Computed values

1. F6 N1 O2 Pt1 [#65], at 4.5 gigapascals: rVV10 net magnetization 0.10 μ_B/atom